Formula, Space group, System, Method, Remark, Result
the gas-phase dissociation BMe(NMe2)2 → B(NMe2)2 + CH3, -, -, ωB97M-V//ωB97X-D3(BJ), not checked against measurements, dissociation energy at 0 K 4.37 eV
Ru(C6H6)(chd) adsorbed on Ru(0001) precovered with 3.8 CO per nm², -, "1.59 nm² cell, chd: 1,3-cyclohexadiene", r2SCAN+rVV10//rev-vdW-DF2, the same calculation in rev-vdW-DF2 missed its lab check on clean surfaces, energy of adsorption (negative = exothermic) -2.42 eV; shift in adsorption energy vs. the clean surface (positive if weaker) -0.28 eV
Ru(EtCp)2 adsorbed on bare Ir(111), -, "coverage 0.98 per nm², reacted: split into RuC14H17 (on Ir) and H (on Ir), 4 Ru-C, 1 C-C and 1 C-H bonds opened", r2SCAN+rVV10, this method missed its lab check; other products may be lower, reactive adsorption energy from the gas (negative if exothermic) -3.94 eV
β-Si3N4, -, "oxygen at an interstitial site adjacent to a substitutional phosphorus impurity at the silicon site, Cs-symmetric defect, net charge -1", PBEsol at r2SCAN's lattice, -, O–P bond length at the defect 1.503 Å
"thermal ALD of CuAl2 on Al-terminated θ-CuAl2(001) from Cu(P(CH3)3)Cp, then Al(CH3)3", -, "doses: 10 Pa for 2 s then 100 Pa for 10 s, with 5 s purges", a mean-field microkinetic model on r2SCAN+rVV10//rev-vdW-DF2 (worse than guessing on published processes), "this model missed its lab check; the precursor already loosens a ligand as it lands; the model has no sink for the precursor's carbon, so any that stays limits growth; saturation is unsure, as dense layers rebuild the surface; no growth of CuAl2, with solid C favoured; that may be false, as this functional puts deposition too far uphill; not yet steady", net Al growth per cycle at 100 °C 0.00 atoms/nm²; net Cu growth per cycle at 100 °C 0.0051 atoms/nm²; net Al growth per cycle at 200 °C 0.012 atoms/nm²; net Cu growth per cycle at 200 °C 0.028 atoms/nm²
amorphous In-Ga-Zn oxide (In:Ga:Zn = 1:1:4), -, "In atom (bonded to 5 O; to 6 O without the defect; 2.69 Å from the defect) at interstitial H (charge -1; as a hydroxyl; nearest metals Zn at 2.2 Å, Zn at 2.7 Å, In at 2.7 Å, Zn at 2.7 Å and Zn at 2.8 Å)", HSE06 on r2SCAN geometries, "such values missed their lab check, which had only other elements; a learned potential made the glass; it may ionize in a larger cell; metals trap two of the electrons, and in HSE06 such forms are almost never as stable as charge +1; the sign means little, as η is near 1", QCC C_Q for In-115 159 MHz
ZrGa, I41/amd, r2SCAN-relaxed structure, HSE06 + Boltzmann transport with a constant mean free path, not checked against measurements, "transverse orbital magnetoresistance Δρ/ρ at Bλ = 100 T nm (averaged over three axes) 0.94 %; transverse orbital magnetoresistance Δρ/ρ at Bλ = 1000 T nm (averaged over three axes) 40 %; longitudinal orbital MR ratio [ρ(B) − ρ(0)]/ρ(0) at Bℓ = 100 T nm, three-axis mean 0.31 %; longitudinal orbital MR ratio [ρ(B) − ρ(0)]/ρ(0) at Bℓ = 1000 T nm, three-axis mean 10 %"
cubic diamond (C), -, "vacancy adjacent to a substitutional boron impurity, charge 0, spin 1/2, about Cs symmetry, nucleus: B with 3 C at 1.55 Å, part of the defect, 2.69 Å from the atom with the most spin", DFT-HSE06, may be spin-contaminated; in a test radical the isotropic part was over 25% off the all-electron value, A(¹¹B) principal value (smallest in magnitude) -2.44 MHz; ¹¹B principal hyperfine component A2 (intermediate in magnitude) -3.59 MHz; largest-magnitude principal value of the ¹¹B hyperfine tensor -5.38 MHz; core-polarization correction to the ¹¹B Fermi-contact hyperfine coupling 1.40 MHz
amorphous InGaO_x (In/Ga = 1/1), -, "In atom (bonded to 5 O; 3.19 Å from the defect) at interstitial H (charge +1; as a hydroxyl; nearest metals Ga at 2.4 Å, Ga at 2.5 Å, In at 2.5 Å, In at 2.6 Å and Ga at 3.1 Å)", DFT-r2SCAN, "such values missed their lab check, which had only other elements; a learned potential made the glass", QCC C_Q for In-115 -396 MHz; η (EFG) 0.58
4H-SiC, P63mc, "Ge on Si's site, 4H polytype, hexagonal (h) Si site, neutral, 1e20 defects/cm³, averaged over directions", HSE06 (partly with r2SCAN force constants) + T-matrix and Boltzmann transport, the same calculation in r2SCAN missed its lab check, drop in κ_lat at T = 300 K 50 %; increase in thermal resistivity at 300 K 2.1 m K/kW
gas-phase reaction Se(OiPr)2 → Se(OH)(OiPr) + propene, -, -, ωB97M(2)//PBE0-D3(BJ), not checked against measurements, reaction enthalpy at 298 K 77.6 kJ mol⁻¹
an isolated pair of neutral F and Zn atoms, -, "lowest electronic state found, head-on collision, by centre-of-mass energy", scalar-relativistic CCSD(T), not checked against measurements, r_min(E = 1 eV) 1.372 Å; r_min(E = 3 eV) 1.314 Å; r_min(E = 10 eV) 1.192 Å; r_min(E = 30 eV) 1.030 Å; r_min(E = 100 eV) 0.808 Å; r_min(E = 300 eV) 0.593 Å